Computed values

compound  space group  case  expt.  theory  result
fcc cadmium  -  -  Cd (γ): density 8650 kg/m³  PBE  lattice parameter a 4.512 Å; volumetric mass density 8.127 g/cm³; mean nearest-neighbour (NN) spacing 3.191 Å; shortest interatomic distance 3.191 Å
tetragonal Mn2Co3Ni3  No. 115  Cu_Ni (next to 4 Co, 4 Mn and 4 Ni), 16.7% Cu  -  PBE  lattice parameter a 3.591 Å; unit cell dimension c 6.975 Å; avg. dopant–NN distance (12 neighbors) 2.529 Å; volume change per atom 1.412 %
cubic Cu4SnN4  No. 215  C_N, 6.25% C  -  PBE  lattice parameter a 4.810 Å; avg. dopant–NN distance (5 neighbors) 2.051 Å; volume change per atom 0.124 %
trigonal Mg2VBr6  No. 162  Zn_Mg, 1 in 6  -  PBEsol  lattice parameter a 6.529 Å; unit cell dimension c 5.918 Å; avg. dopant–NN distance (6 neighbors) 2.616 Å; volume change per atom -0.762 %